DFT results

Compound	Space group	Case	lab value	Method	Result
KI	Fm-3m	-	band gap 6.3 eV	HSE	calculated band gap E$_{g}$ 5.03 eV
Ba$_{2}$SiP$_{4}$	I$\bar{4}$2d	-	-	LAK	density 3.78 g/cm3; signed distance to the hull of all other phases (positive above) -31 meV atom⁻¹
BiAuPd$_{6}$	Fm$\bar{3}$m	-	-	r²SCAN	magnetic moment 0.00 μB/atom
Fe$_{3}$GeTe	P$\bar{6}$m2	double counting: fixed, kelvin: 600	-	PBEsol+DMFT at 600 K with a fixed double counting	smaller of the magnetic-ion shares of the valence and conduction band edge states in DMFT, taken as 0 when no gap exists or a wide band sets it 0.0 %
V$_{2}$CP MAX phase	-	-	-	r²SCAN	enthalpy of formation -0.78 eV atom⁻¹
Ba$_{2}$RaSb$_{2}$	P$\bar{3}$m1	species: Sb, start: crystal	-	r²SCAN	first-step mass loss due to Sb release 4.1 %
Zn$_{2}$AgTlTe$_{4}$	I$\bar{4}$2m	-	-	r2SCAN+rVV10	magnetic moment 0.00 μB/atom
cesium manganese iodide	P6$_{3}$/mmc	-	-	r²SCAN	density 4.59 g/cm3; signed distance to the hull of all other phases (positive above) -4 meV atom⁻¹; cohesive energy 2.78 eV atom⁻¹